rev-vdW-DF2 gives an isolated Pt adatom on Cl-terminated Si(100)-(2×1) (one Cl per dimer atom) (remark: the same calculation in r2SCAN+rVV10 missed its lab check on metal adatoms; the adatom is metastable, as it's lower once it enters or rearranges the surface) an adsorption energy relative to the free atom (negative = bound) of -4.876 eV. r2SCAN molecular dynamics gives one impact of a neutral 25 eV Kr atom on amorphous SiO2 slab bearing 1.4 free OH groups per square nanometer (incident along the normal, aimed at a point 0.1 Å from the highest Si atom, on a line that passes 1.28 Å from O at the top and 1.96 Å from H 0.1 Å above the top, slab at 0 K) (remark: not checked against measurements; one trajectory, not a mean; a learned potential made the glass) a number of original slab bonds still broken between the remaining atoms after relaxation of 3 and a number of bonds created between the surviving slab atoms after relaxation of 4. RPBE//rev-vdW-DF2 gives the dissociation of adsorbed CH3CH2CH3 into adsorbed CH3CH2CH2 and H on the Si/Ti-terminated Ti5Si3(0001) surface (remark: the program warned about an electronic state; the reactant is unbound in this method, so this means little) an activation energy from the adsorbed reactant of 0.70 eV. PBE0-D3(BJ)//ωB97X-D3(BJ) gives the gas-phase dissociative electron attachment e⁻ + ScCp2Br → ScCp2 + Br⁻ (remark: not checked against measurements) a thermochemical onset at 0 K of 1.07 eV. PBEsol gives magnesium at the silicon position in zinc-blende GeSi (ordered host lattice, charge-neutral defect, N↑ − N↓ = 2) (remark: rough, as its electronic state depends on the k-points) a magnesium–germanium distance for the 3 closest germanium neighbors of 2.55 angstrom, a Mg–Ge bond-stretching stiffness for each of the 3 Ge atoms closest to Mg of 4.6 eV/Å², a d(Mg–Ge) for the 4th nearest Ge atom of 2.56 angstrom and a k_stretch(Mg–Ge) for the 4th nearest Ge of 5.0 eV/Å². TASK predicts that N replacing O near the interface between an Al2O3 overlayer and GaN(0001) (1.8 Å deep in a-Al2O3 on N-face GaN (000-1), interface 2, 3 Al neighbours) (remark: one site in one model; the defect moves or rebonds away from this site; the same calculation in HSE06 missed its lab check) has a trap energy ET − EV for the 0/-1 transition, with respect to the GaN valence band of 0.46 eV. r2SCAN predicts that an O atom (bonded to 2 Ga and 1 Zn; 3.06 Å from the defect) at an O vacancy holding one H (charge -1; as H on metal; the missing O was bonded to 3 Ga; nearest metals Ga at 1.6 Å, Ga at 1.7 Å, Ga at 2.1 Å, Ga at 3.4 Å and Ga at 3.5 Å) in In-Ga-Zn oxide (amorphous, 1:4:1 metal atomic ratio) (remark: such values missed their lab check; a learned potential made the glass; metals trap two of the electrons, and in HSE06 such forms are almost never as stable as charge +1) has an electric quadrupole coupling constant C_Q of the O-17 nucleus of 6.30 MHz and an electric-field-gradient (EFG) asymmetry η of 0.50. r2SCAN predicts that Co interstitial in a-SrTiO3 (charge state +2, averaged over cells) (remark: a learned potential made the glass) has a Bader net charge qB of Co at the top of the migration barrier of 1.19 e, a total spin moment at the transition state (TS) of the hop of 3 Bohr magnetons, a minimum Co–neighbour separation at the saddle point of the migration path of 1.83 angstrom and a saddle-point strain energy of the amorphous network during migration of 3.37 eV. r2SCAN+rVV10 gives the reaction Se-Se + H2S → Se-SH + H-Se of one molecule with one Se-Se bond in non-crystalline GeSe2 (at one 2.35 Å bond picked as typical, with the attacked Se bonded to 1 Se and 1 Ge, and the leaving Se to 1 Se and 1 Ge at an angle of 94° to the bond, in the product) (remark: a learned potential made the glass) a Se–Se distance between the attacked center and the leaving atom of 3.73 angstrom, a distance of the molecule's sulfur atom from the attacked selenium atom of 2.19 angstrom, a distance between the S of the molecule and the transferred H of 3.09 angstrom and a distance between the leaving Se and the transferred H of 1.48 angstrom. PBEsol on r2SCAN geometries predicts that bismuth at the aluminum position in Al3Nb [I4/mmm] (most stable of the symmetry-inequivalent sites, chemical-potential limits from the pure elements or the onset of spontaneous vacancies, other compounds neglected) (remark: not checked against measurements) has a Bi impurity formation energy in the Nb-rich limit, referenced to bulk Bi of 1.62 eV and a Bi impurity formation energy in the Al-rich limit, referenced to bulk Bi of 2.19 eV. RPBE on rescaled rev-vdW-DF2 geometries predicts that the CoSi(100) slab with one Sc atom substituted at the Co site 3.0 Å below its Co/Si-terminated surface (remark: the same calculation in rev-vdW-DF2 missed its lab check on pure metals; the clean slab may be magnetic) has an energy to replace one cobalt atom with scandium, using solid scandium and ferromagnetic solid cobalt as reservoirs of 1.32 eV. r2SCAN ΔSCF on r2SCAN+rVV10 geometries gives a surface O atom (bonded to 2 La, and to Al of the adsorbate; accepting an H bond from O; 0.4 Å below the adsorbate-free surface's top heavy atom) beside the adsorbed product of the step O-H* + O-AlMe2* → (O)2AlMe* + CH4 (earlier: AlMe3 monomer binds at O-H and loses Me as CH4) on hydroxylated (0001) surface of hexagonal La2O3 with 10.0 OH groups per nm² (θ = 0.83 nm⁻²) (remark: its lab check passed, but had no case like this; one of several forms of this termination; the surface is metastable, as it has a lower form; the substrate's O line converged slowly; the product may have lower forms; a little less sure, as it converged slowly) a XPS chemical shift of O 1s from the substrate component of 0.51 eV and a final-state term of ΔEB(O 1s) relative to the substrate peak of 0.58 eV.